First-principles data

HfO2:La (Pca2₁, 12.5% cation-site substitution, 3.12% of O sites vacant for charge balance), Hf28La4O62 SQS supercell, one configuration, matched to the polar phase's (111) plane at +2% biaxial strain, own lowest-energy orientation / DFT (LDA) (remark: not checked against measurements; the best-oriented polar phase is strongly distorted) / energy relative to the monoclinic film: -13.1 meV per formula unit